DFT-PBEsol gives the rock-salt phase of MgO (stress-free, space group Fm-3m, pseudocubic axes a ≤ b ≤ c, single domain at 0 K and fixed strain) (remark: this method missed its lab check; r2SCAN+rVV10 misses the rise in permittivity seen in real (Be,Mg)O films) an εs along a of 10.1, a static relative permittivity along the b axis of 10.1 and a static dielectric tensor component εcc of 10.1.
r2SCAN+rVV10 gives a single In atom on free-standing graphene with a three-atom vacancy (initial adsorption site, periodic layer of 69 atoms per supercell) a vacuum level on the atom's side minus Fermi level of 4.90 eV.
a collision-limit estimate on CCSD(T)//PBE0-D3(BJ) gives the gas-phase reaction WCl5(NCMe) → WCl5 + MeCN (NCMe: acetonitrile) (remark: not checked against measurements; spin-orbit coupling is treated only roughly) a log10 of the upper limit to the high-pressure-limit rate constant (s⁻¹) at 200 °C of 8.6, a log10 of the upper limit to the high-pressure-limit rate constant (s⁻¹) at 300 °C of 10.0 and a log10 of the upper limit to the high-pressure-limit rate constant (s⁻¹) at 400 °C of 11.0.
r2SCAN+rVV10 gives Hf(OEt)4 adsorbed on Ru(0001), with a full layer of H in fcc hollows (adsorbed as the whole molecule, 0.63 per square nanometre) (remark: not checked against measurements; counts from the monomer, though the vapour can be largely dimers; at best metastable, as a reacted form is lower in r2SCAN+rVV10) an adsorption energy (negative if bound) of -1.07 eV.